DFT results

MgNi4Zn3 (space group P4/mmm); DFT-r2SCAN; permittivity at 633 nm (ε1) -8.5; permittivity at 633 nm (ε2) 14
La-Zn-Ga compound La<sub>2</sub>Zn<sub>2</sub>Ga (space group C2/m); DFT-r2SCAN; permittivity at 633 nm (ε1) -2.3; permittivity at 633 nm (ε2) 23
Mg8AgAu2 (space group Immm); DFT-r2SCAN; permittivity at 633 nm (ε1) -11; permittivity at 633 nm (ε2) 22
NbMn3B2 (space group P6/mmm); DFT-r2SCAN; permittivity at 633 nm (ε1) -0.92; permittivity at 633 nm (ε2) 24
Ba-Rh-Pd-Sn compound Ba<sub>2</sub>RhPd<sub>3</sub>Sn<sub>4</sub> (space group P-4m2); DFT-r2SCAN; permittivity at 633 nm (ε1) -8.1; permittivity at 633 nm (ε2) 12
Y-Mg-Pt-Au compound Y<sub>3</sub>Mg<sub>3</sub>PtAu<sub>2</sub> (space group P-62m); DFT-r2SCAN; permittivity at 633 nm (ε1) -5.8; permittivity at 633 nm (ε2) 18
Rh-Ag-Zn compound RhAg<sub>4</sub>Zn<sub>5</sub> (space group P4/mmm); DFT-r2SCAN; permittivity at 633 nm (ε1) -15; permittivity at 633 nm (ε2) 8.4
Pd-Zn-In compound PdZnIn (space group I4/mmm); DFT-r2SCAN; permittivity at 633 nm (ε1) -11; permittivity at 633 nm (ε2) 8.0
Zr-Ni-Rh-Ir compound ZrNiRhIr (space group Pmmm); DFT-r2SCAN; permittivity at 633 nm (ε1) 15; permittivity at 633 nm (ε2) 21
Hf4ZrRh5 (space group P4/mmm); DFT-r2SCAN; permittivity at 633 nm (ε1) -4.8; permittivity at 633 nm (ε2) 9.8
Mg-Ga-Al compound MgGa<sub>2</sub>Al<sub>2</sub> (space group I4/mmm); DFT-r2SCAN; permittivity at 633 nm (ε1) 41; permittivity at 633 nm (ε2) 23
Zr-Nb-Rh compound Zr<sub>3</sub>NbRh<sub>2</sub> (space group P4/mmm); DFT-r2SCAN; permittivity at 633 nm (ε1) -7.8; permittivity at 633 nm (ε2) 21
Au-In-Bi compound Au<sub>4</sub>In<sub>2</sub>Bi<sub>3</sub> (space group C2/m); r2SCAN+rVV10; permittivity at 633 nm (ε1) -16; permittivity at 633 nm (ε2) 23
yttrium rhodium germanide Y<sub>3</sub>Rh<sub>2</sub>Ge<sub>4</sub> (space group C2/m); DFT-r2SCAN; permittivity at 633 nm (ε1) 4.5; permittivity at 633 nm (ε2) 18
scandium titanium tin carbide Sc<sub>2</sub>TiSnC (space group P4/mmm); DFT-r2SCAN; permittivity at 633 nm (ε1) 9.4; permittivity at 633 nm (ε2) 19
ordered Hf<sub>0.25</sub>Zr<sub>0.75</sub>Bi (space group Pmmn); r2SCAN+rVV10; permittivity at 633 nm (ε1) 8.8; permittivity at 633 nm (ε2) 24
Y-Rh-Au compound Y<sub>2</sub>RhAu (space group P4/mmm); DFT-r2SCAN; permittivity at 633 nm (ε1) -4.4; permittivity at 633 nm (ε2) 8.4
LaPt<sub>2</sub>GeSi (space group P4/nmm); DFT-r2SCAN; permittivity at 633 nm (ε1) -3.7; permittivity at 633 nm (ε2) 12
lanthanum rhodium tin boride La<sub>2</sub>Rh<sub>5</sub>SnB<sub>2</sub> (space group P4/mbm); DFT-r2SCAN; permittivity at 633 nm (ε1) 9.7; permittivity at 633 nm (ε2) 15
Sr-Ru-Sn compound SrRuSn<sub>4</sub> (space group I4/mcm); DFT-r2SCAN; permittivity at 633 nm (ε1) 3.5; permittivity at 633 nm (ε2) 12
strontium ruthenium iridium germanide SrRuIrGe<sub>2</sub> (space group I-4m2); DFT-r2SCAN; permittivity at 633 nm (ε1) 4.5; permittivity at 633 nm (ε2) 15
Sr-Au-Ga compound Sr<sub>2</sub>AuGa<sub>2</sub> (space group C2/m); DFT-r2SCAN; permittivity at 633 nm (ε1) -6.3; permittivity at 633 nm (ε2) 17
Y-Cu-Zn compound Y<sub>3</sub>Cu<sub>8</sub>Zn (space group R3m); DFT-r2SCAN; permittivity at 633 nm (ε1) -4.5; permittivity at 633 nm (ε2) 15
SrZn2Ga (space group Amm2); DFT-r2SCAN; permittivity at 633 nm (ε1) -0.99; permittivity at 633 nm (ε2) 20
strontium magnesium gold germanide SrMg<sub>2</sub>Au<sub>2</sub>Ge<sub>2</sub> (space group R-3m); DFT-r2SCAN; permittivity at 633 nm (ε1) 2.8; permittivity at 633 nm (ε2) 10
hafnium aluminum phosphide Hf<sub>6</sub>AlP<sub>2</sub> (space group P-62m); DFT-r2SCAN; permittivity at 633 nm (ε1) -3.0; permittivity at 633 nm (ε2) 29
Nb-Rh-Pd-Pt compound NbRhPdPt (space group I-4m2); DFT-r2SCAN; permittivity at 633 nm (ε1) 15; permittivity at 633 nm (ε2) 27
Ca-Sc-Rh compound CaSc<sub>2</sub>Rh<sub>3</sub> (space group P4/mmm); DFT-r2SCAN; permittivity at 633 nm (ε1) -6.6; permittivity at 633 nm (ε2) 10
Ag5BiSe5 (space group C2/m); DFT-r2SCAN; permittivity at 633 nm (ε1) 8.2; permittivity at 633 nm (ε2) 9.5
platinum indium boride Pt<sub>6</sub>In<sub>5</sub>B<sub>2</sub> (space group P-62m); DFT-r2SCAN; permittivity at 633 nm (ε1) 3.1; permittivity at 633 nm (ε2) 15
lanthanum iridium silicide LaIrSi<sub>2</sub> (space group R-3m); DFT-r2SCAN; permittivity at 633 nm (ε1) 1.6; permittivity at 633 nm (ε2) 12
Zr2Rh3Cu (space group P-3m1); DFT-r2SCAN; permittivity at 633 nm (ε1) 5.9; permittivity at 633 nm (ε2) 23